LiSi6N4 (space group Cc, #9) was studied in r²SCAN, where its volumetric mass density equals 2.68 g cm⁻³, its energy above the lowest-energy combination of other phases equals 60 meV atom⁻¹ and its cohesive energy Ec equals 5.29 eV/atom.